Simulation summary

With B2GP-PLYP-D3(BJ)//ωB97X-D3(BJ), we obtain for the unimolecular decomposition of TiCl₄(g) to TiCl₃(g) and Cl(g) (remark: not checked against measurements) a dissociation energy at 0 K of 4.01 eV. With B2GP-PLYP-D3(BJ)//ωB97X-D3(BJ), we obtain for Nb(OH)(g) dissociating to Nb(g) and OH(g) (remark: not checked against measurements) a dissociation energy at 0 K of 4.78 eV. Calculations on the gas-phase dissociation Te(vinyl) → Te + C2H3 with B2GP-PLYP-D3(BJ)//ωB97X-D3(BJ) (remark: not checked against measurements) yield a dissociation energy at 0 K of 2.64 eV. With r2SCAN-D4//ωB97X-D3(BJ), we obtain for the gas-phase dissociation HfCl3(NEt2) → HfCl2(NEt2) + Cl (remark: not checked against measurements) a dissociation energy at 0 K of 5.32 eV. With ωB97M-V//ωB97X-D3(BJ), we obtain for the gas-phase dissociation GeHEt2 → GeEt2 + H (remark: not checked against measurements) a dissociation energy at 0 K of 2.26 eV. Calculations on the gas-phase dissociation dmae → (CH3)2NCH2CH2 + O (parent molecule: 2-dimethylaminoethoxyl radical) with ωB97M-V//ωB97X-D3(BJ) (remark: not checked against measurements) yield a dissociation energy at 0 K of 4.05 eV. With PBE0-D3(BJ)//ωB97X-D3(BJ), we obtain for the gas-phase dissociation nPrOH → CH3CH2CHOH + H (parent molecule: 1-propanol) (remark: not checked against measurements) a dissociation energy at 0 K of 3.83 eV. Calculations on the unimolecular decomposition of TeO₂Br₂(g) to TeOBr₂(g) and O(g) with B2GP-PLYP-D3(BJ)//ωB97X-D3(BJ) (remark: not checked against measurements) yield a dissociation energy at 0 K of 1.99 eV. Calculations on the unimolecular decomposition of TaCl₃(NH₂)(g) to TaCl₂(NH₂)(g) and Cl(g) with r2SCAN-D4//ωB97X-D3(BJ) (remark: not checked against measurements; a ground state's spin is unsure) yield a dissociation energy at 0 K of 4.51 eV. With ωB97M-V//ωB97X-D3(BJ), we obtain for the gas-phase dissociation PtMe2(cod) → PtMe2 + cod (cod: 1,5-cyclooctadiene) (remark: not checked against measurements) a dissociation energy at 0 K of 2.54 eV. With B2GP-PLYP-D3(BJ)//ωB97X-D3(BJ), we obtain for the unimolecular decomposition of ZnCl(O₂CH)(g) to Zn(O₂CH)(g) and Cl(g) (remark: not checked against measurements) a dissociation energy at 0 K of 4.32 eV. With r2SCAN-D4//ωB97X-D3(BJ), we obtain for the gas-phase dissociation RhBr → Rh + Br (remark: not checked against measurements; includes a large, rough spin-orbit shift; a ground state's spin is unsure; an atom's spin-orbit lowering may be too small) a dissociation energy at 0 K of 3.15 eV. With PBE0-D3(BJ)//ωB97X-D3(BJ), we obtain for the gas-phase dissociation ReO3Me → ReO3 + CH3 (remark: not checked against measurements) a dissociation energy at 0 K of 3.48 eV. With CCSD(T)//ωB97X-D3(BJ), we obtain for the gas-phase dissociation SnH2Et2 → SnH2Et + C2H5 (remark: not checked against measurements) a dissociation energy at 0 K of 2.79 eV. Calculations on the gas-phase dissociation SiMe2(OMe) → SiMe(OMe) + CH3 with CCSD(T)//ωB97X-D3(BJ) (remark: not checked against measurements) yield a dissociation energy at 0 K of 2.15 eV. Calculations on the unimolecular decomposition of InH₂(NH₂)(g) to InH(NH₂)(g) and H(g) with PBE0-D3(BJ)//ωB97X-D3(BJ) (remark: not checked against measurements) yield a dissociation energy at 0 K of 2.93 eV. Calculations on the gas-phase dissociation 1-C4H8 → C2H5 + C2H3 (parent molecule: 1-butene) with ωB97M-V//ωB97X-D3(BJ) (remark: not checked against measurements) yield a dissociation energy at 0 K of 4.24 eV. With r2SCAN-D4//ωB97X-D3(BJ), we obtain for the gas-phase dissociation Mo(allyl)(CO) → Mo(CO) + allyl (remark: not checked against measurements; a ground state's spin is unsure) a dissociation energy at 0 K of 2.79 eV. With r2SCAN-D4//ωB97X-D3(BJ), we obtain for bond scission in a free SiCl₂(AsH₃) molecule to form SiCl₂ and AsH₃ (remark: not checked against measurements) a dissociation energy at 0 K of 0.26 eV. Calculations on bond scission in a free Co(SiCl₃)(CO)₄ molecule to form Co(SiCl₃)(CO)₃ and CO with r2SCAN-D4//ωB97X-D3(BJ) (remark: not checked against measurements) yield a dissociation energy at 0 K of 1.73 eV. With PBE0-D3(BJ)//ωB97X-D3(BJ), we obtain for the gas-phase dissociation AsH2I → AsHI + H (remark: not checked against measurements) a dissociation energy at 0 K of 2.82 eV. With B2GP-PLYP-D3(BJ)//ωB97X-D3(BJ), we obtain for the unimolecular decomposition of CFClI₂(g) to CClI₂(g) and F(g) (remark: not checked against measurements) a dissociation energy at 0 K of 4.21 eV. Calculations on the gas-phase dissociation VO(OiPr)2 → V(OiPr)2 + O with B2GP-PLYP-D3(BJ)//ωB97X-D3(BJ) (remark: not checked against measurements) yield a dissociation energy at 0 K of 6.34 eV. With r2SCAN-D4//ωB97X-D3(BJ), we obtain for the gas-phase dissociation MoBr2(CO)4 → MoBr2(CO)3 + CO (remark: not checked against measurements; a ground state's spin is unsure) a dissociation energy at 0 K of 1.07 eV.